Computed values

With DFT (r2SCAN), we obtain for PdNi₂Zr₂ (P4/mbm, No. 127) a formation energy per atom of -0.56 eV/atom. Calculations on Ga₃Pt₂Mg₄ (C2/m, No. 12) with DFT (r2SCAN) yield a formation energy per atom of -0.57 eV/atom.